With HSE06 on r²SCAN geometries, we obtain for a Zn atom (bonded to 4 O; 2.40 Å from the defect) at interstitial H (charge -1; as a hydroxyl; nearest metals Zn at 2.3 Å, Zn at 2.4 Å, In at 2.5 Å, Zn at 2.8 Å and Zn at 3.1 Å) in In-Ga-Zn oxide (amorphous, 1:1:2 metal atomic ratio) (remark: such values missed their lab check; a learned potential made the glass; metals trap two of the electrons, and in HSE06 such forms are almost never as stable as charge +1) a ⁶⁷Zn NQCC (C_Q) of -16.9 MHz. With harmonic transition-state theory on r²SCAN+rVV10//rev-vdW-DF2, we obtain for the reaction Co(acac)* → Co(CH3C(O)CHC(CH2)O)* + H* on Co(0001) (acac: acetylacetonate) (remark: the same calculation in rev-vdW-DF2 missed its lab check on barriers) a decadic logarithm of the forward rate coefficient in s⁻¹ at 200 °C of 9.8, a decadic logarithm of the forward rate coefficient in s⁻¹ at 300 °C of 10.4, a decadic logarithm of the forward rate coefficient in s⁻¹ at 400 °C of 10.8 and a log10 k_b (s⁻¹ per site, unit coverages) at 300 °C of 5.8. Calculations on the gas-phase dissociative ionization e⁻ + Mo(iPrCp)2H → Mo(iPrCp)2⁺ + H + 2 e⁻ with r²SCAN-D4//ωB97X-D3(BJ) (remark: not checked against measurements) yield a reaction threshold energy from thermochemistry at 0 K of 8.24 eV. With HSE06-D3//r²SCAN+rVV10, we obtain for AlMe3 adsorbed on Si(111), with one CH3 on each top Si atom (associative (non-dissociative) adsorption at 0.87 nm⁻²) (remark: not checked against measurements) an adsorption energy referenced to ½ (AlMe3)2 of 0.04 eV. With scalar-relativistic CCSD(T), we obtain for the Mg + P system (two neutral atoms in free space) (lowest-energy state found, zero impact parameter, as a function of c.m. collision energy) (remark: not checked against measurements) an internuclear separation at closest approach for E = 3000 eV of 0.231 angstrom. With r²SCAN+rVV10//rev-vdW-DF2, we obtain for Ta((CH3)3CN)(N(CH3)2)3 adsorbed on N-terminated ε-TaN(10-11) (remark: the same calculation in rev-vdW-DF2 missed its lab check; some starts fell apart, so it may be short-lived) a surface binding energy of the adsorbate, E_b (negative if bound) of -4.59 eV and a formation energy ΔE_f with respect to solid tantalum and gaseous CH4, NH3 and H2 of 4.28 eV. With LAK on r²SCAN geometries, we obtain for Nb-doped In2O3 (Ia-3, 9.5×10²⁰ cm⁻³, 3.12% of In sites substituted) (periodically repeated neutral dopants, site with 6 O neighbors and point symmetry 2, r2SCAN lattice constants of the pristine host, no SOC) (remark: the same calculation in HSE06 missed its lab check; another form is close in energy, and other methods may prefer it) a theoretical doping-induced change in the separation of the host-like conduction and valence band edges of 0.091 eV. With B2GP-PLYP-D3(BJ)//ωB97X-D3(BJ), we obtain for the gas-phase dissociative ionization e⁻ + YBr2(NH2) → YBr(NH2) + Br⁺ + 2 e⁻ (remark: not checked against measurements) a reaction threshold energy from thermochemistry at 0 K of 16.40 eV. With CCSD(T)//ωB97X-D3(BJ), we obtain for gaseous Mn(CO)2 (name: dicarbonylmanganese) (remark: not checked against measurements; spin-contaminated; a ground state's spin is unsure) an adiabatic electron affinity E_ea of 0.62 eV. With r²SCAN+rVV10, we obtain for a full inhibitor layer of (dimethylamino)trimethylsilane (bound by SiMe3(NMe2) + H* → SiC3H9* + C2H7N) on α-cristobalite SiO2(101) with 4.9 single silanols per nm² (1.63 nm² cell, 2.5 molecules per nm²) a widest pinhole diameter upon removal of the most weakly adsorbed molecule of 5.7 angstrom, a θ_vdW of 0.76, a diameter of the largest gap in the layer of 2.5 angstrom and a mean molecular height above the surface, measured to the topmost atom of 3.4 angstrom. With hybrid DFT (HSE06), we obtain for vacancy-mediated Se diffusion on the Si sublattice in 4H-SiC (path: the lowest for long-range travel within one plane, charge -2) (remark: a rival form or path lies close; not checked against measurements) a lowest principal component of the activation elastic dipole tensor, transition state minus the orientation average of the ground state (positive if the crystal expands) of -3.4 eV, an intermediate principal value of the saddle-point elastic dipole tensor relative to the orientation-averaged ground state (positive = expansive) of 0.8 eV and a maximum eigenvalue of the elastic dipole difference P_saddle − ⟨P_gs⟩, with ⟨ ⟩ the average over orientations (positive = expansive) of 15.1 eV. Calculations on 2H-MoSe2 (P63/mmc) with Ta on 4.17% of the Mo sites (6.7×10²⁰ cm⁻³) (bulk layered crystal, periodic array of neutral dopants, at the undoped r2SCAN+rVV10 lattice, no spin-orbit coupling) with r²SCAN on r²SCAN+rVV10 geometries (remark: not checked against measurements) yield a change in VBM energy due to doping, with the host atom cores as reference of 0.062 eV, a VBM spectral weight of 96 %, a Ta share of the VB edge of 2.6 %, a ΔE_CBM (doped minus undoped, host cores aligned) of 0.035 eV, an unfolded weight at the conduction band edge E_c of 97 % and an atom-projected weight of Ta at the conduction band edge E_C of 0.4 %. Calculations on the gas-phase reaction HfEt(NMe2)3 → HfH(NMe2)3 + C2H4 with transition-state theory on PBE0-D3(BJ) (remark: not checked against measurements) yield a log10 k∞ (s⁻¹) at 200 °C of -3.9, a log10 k∞ (s⁻¹) at 300 °C of -1.0 and a log10 k∞ (s⁻¹) at 400 °C of 1.1. Calculations on the reaction Si-H + HF → Si-F + H2 of one molecule with one Si-H bond in a-SiC:H with 42 at.% H (modeled as Si40C44H60) (local geometry of one 1.49 Å bond selected for an energetically low transition state: target Si 1.49 Å from its H and 1.85, 1.93 and 1.97 Å from its three C, outgoing H linked to 1 Si) with PBE0-D3(BJ) on r²SCAN+rVV10 geometries (remark: barely checked against measurements; the glass is a bond-switching model; probably about 0.2 eV too low, to judge by coupled cluster on molecules) yield an energy of the transition state with respect to the separated reactants (free molecule and glass) of 1.04 eV and a ΔE‡ relative to the molecule's lowest minimum beside the bond of 1.28 eV. With DFT-PBEsol, we obtain for B randomly substituted for Si in CoSi (P213, #198) (6% of Si sites, equivalent to 3.1 per 100 total lattice sites) a density of states at the Fermi level of 0.46 states/(eV atom). With HSE06 on r²SCAN geometries, we obtain for an In atom (bonded to 4 O; to 5 O without the defect; 3.34 Å from the defect) at interstitial H (charge -1; as a hydroxyl; nearest metals Zn at 2.5 Å, In at 2.7 Å, Zn at 2.7 Å, Ga at 3.0 Å and Zn at 3.2 Å) in a-InGaZnO4 at a low density of 5.24 g/cm³ (remark: such values missed their lab check, which had only other elements; a learned potential made the glass; metals trap two of the electrons, and in HSE06 such forms are almost never as stable as charge +1; includes a lasting rearrangement of the glass) a QCC C_Q for In-115 of 278 MHz. With transition-state theory with Eckart tunneling on r²SCAN-D4//ωB97X-D3(BJ), we obtain for the gas-phase reaction CH3CH2SH + cyclo[OSiH2OSiH2OSiH2] → CH3CH2SSiH2OSiH2OSiH2OH (second reactant: a molecular model of a siloxane ring of three Si; surface modeled: silica) (remark: not checked against measurements) a log10 rate constant (cm3 molecule-1 s-1, 100 °C, high-P limit) of -31.9, a log10 rate constant (cm3 molecule-1 s-1, 200 °C, high-P limit) of -28.3, a log10 rate constant (cm3 molecule-1 s-1, 300 °C, high-P limit) of -25.9 and a log10 rate constant (cm3 molecule-1 s-1, 400 °C, high-P limit) of -24.2. With LAK + defect scattering theory, we obtain for antisite Al on the Ca sublattice (Al_Ca) in Al4Ca (I4/mmm, #139) (remark: not checked against measurements) a Tr(Δρ_0)/(3c) (c → 0) of 9.35 μΩ cm per at.%. With PBE0-D3(BJ)//ωB97X-D3(BJ), we obtain for the gas-phase ion-pair formation e⁻ + AsN → As⁻ + N⁺ + e⁻ (parent molecule: arsenic mononitride) (remark: not checked against measurements) a reaction threshold energy from thermochemistry at 0 K of 18.43 eV. With binary-encounter-Bethe (BEB) theory on Hartree-Fock orbitals with an ωB97M-V threshold, we obtain for gaseous CuF2 (name: copper difluoride) (remark: not checked against measurements; Hartree-Fock's electronic state may differ from DFT's) a total electron-impact ionization cross section Q_ion(200 eV) of 4.69 Å², a total electron-impact ionization cross section Q_ion(500 eV) of 3.33 Å² and a total electron-impact ionization cross section Q_ion(1000 eV) of 2.21 Å². Calculations on tetrakis(dimethylamido)hafnium adsorbed on a full inhibitor layer of butylphosphonic acid (bound by BuPO3H2 + OH* → PC4H10O3* + H2O; 3.4 per nm²) on amorphous TiO2 with 4.1×10¹⁴ OH/cm² (supercell area 1.46 nm², p_gas = 10 Pa) with transition-state theory on optB88-vdW//r²SCAN+rVV10 (remark: not checked against measurements; one patch of a glass that a learned potential made; with estimated vibrations) yield a base-10 logarithm of the equilibrium fractional coverage of the intact adsorbate at 250 °C, without reactions of -3.3. With rev-vdW-DF2, we obtain for N(CH3)3 adspecies on the Al termination of RuAl(100) a ΔZPE_ads of 0.06 eV, a net QTAIM charge on the adsorbate of -0.15 e, an adsorption-induced work function change at a coverage of one adsorbate per 1.07 nm² of -0.85 eV and a wavenumber of the stiffest harmonic adsorbate mode of 3020 1/cm. With ωB97M-V//ωB97X-D3(BJ), we obtain for RuI⁻ formation by electron attachment to gas-phase RuI2 with loss of a neutral iodine atom (remark: not checked against measurements) a reaction threshold energy from thermochemistry at 0 K of 1.01 eV. With ωB97M-V//ωB97X-D3(BJ), we obtain for gaseous AsH2I (name: iodoarsine) a weight of I-centered 5p orbitals in the vertical-ionization hole orbital of 79 %, a weight of As-centered 4p orbitals in the vertical-ionization hole orbital of 12 %, a weight of H-centered 1s orbitals in the vertical-ionization hole orbital of 4 %, a weight of As-centered 4s orbitals in the vertical-ionization hole orbital of 4 % and a root-mean-square orbital radius r_rms of the electron removed by vertical ionization of 1.9 angstrom.